RPBE run on Sc segregated to the Σ11 (113)[1-10] symmetric tilt GB in face-centred cubic Ir, 1.17 at/nm² of solute (remark: the same calculation in r2SCAN missed its lab check) finished: segregation energy from its most stable site in bulk Ir (negative if bound) (most stable site) = -0.29 eV